First-principles data

Within r2SCAN+rVV10, a gain peak (mostly the C-N stretch of NH bonded to C and Ru) in the infrared difference spectrum (after less before, reacting groups only, field normal to the surface, 20 cm-1 line width) of the step aniline → NHPh* + H* (aniline dissociates at a bond to H) on Ru(0001) (clean) (1.0 nm² per periodic cell) (remark: not checked against measurements; the product may have lower forms) is found to have an integrated absorption intensity A gained per cell, as for one IR line of equal height of 1.4 km/mol.
oxygen interstitial (O_i) in amorphous In-Zn oxide with In:Zn = 1:1 (at a site where it rests at charge 0 as a peroxide ion, with O bonded to Zn at 1.94 Å, In at 2.22 Å, Zn at 2.38 Å, and O bonded to Zn at 1.95 Å, In at 2.28 Å, Zn at 2.47 Å) was studied in HSE06 (relaxed in HSE06) (remark: a learned potential made the glass; not checked against measurements, and a related check on crystals missed; the RPA puts such levels lower in energy; one site in one model), where its (0/2-) charge transition level below the CBM equals 0.55 eV.
the gas-phase dissociative ionization e⁻ + Et2S → CH3CH2SCH2CH2 + H⁺ + 2 e⁻ (parent molecule: diethyl sulfide) was studied in PBE0-D3(BJ)//ωB97X-D3(BJ) (remark: not checked against measurements), where its thermodynamic threshold (T = 0 K) equals 17.73 eV.
An O atom (bonded to 1 In and 2 Zn; 3.00 Å from the defect) at an O vacancy (charge +2; the missing O was bonded to 1 In and 2 Ga; nearest metals Ga at 1.9 Å, Ga at 2.0 Å, In at 2.6 Å, In at 3.0 Å and Zn at 3.5 Å) in amorphous InGaZnO4 of low density (5.24 g/cm³) was studied in HSE06 on r2SCAN geometries (remark: such values missed their lab check; a learned potential made the glass), where its electric quadrupole coupling constant C_Q of the O-17 nucleus equals 5.91 MHz.